* hexagonal CsNdO₂ (space group P6₃/mmc, #194): r2SCAN meta-GGA rms displacement of Cs along c at 298 K 0.120 angstrom, rms thermal displacement of Cs atoms normal to the c axis at 298 K 0.102 angstrom, rms displacement of Nd along c at 298 K 0.088 angstrom, rms thermal displacement of Nd atoms normal to the c axis at 298 K 0.069 angstrom, rms displacement of O along c at 298 K 0.096 angstrom, rms thermal displacement of O atoms normal to the c axis at 298 K 0.089 angstrom